TlSc2AsS2 (space group P-3m1); hybrid DFT (HSE06); calculated band gap 0.8 eV
Y2Te3 (space group Fddd); HSEsol; calculated band gap 1.1 eV
ZrLaTlS₆ (space group Pmmm, orthorhombic); hybrid DFT (HSE06); calculated band gap 1.2 eV
tetratantalum hafnium pentacarbide (HfTa₄C₅) (space group I4/m, tetragonal); DFT (PBE); calculated band gap 0.0 eV
Li2Fe2MoO5 (space group P1); r2SCAN+U; calculated band gap 1.2 eV
LuIr(BO3)2 (space group R-3); hybrid DFT (HSE06); calculated band gap 3.9 eV
Pt2ZrF8 (space group I422); hybrid DFT (HSE06); calculated band gap 3.2 eV
V₂RbOTe₂ (space group P4/mmm, tetragonal); hybrid DFT (HSE06); calculated band gap 0.0 eV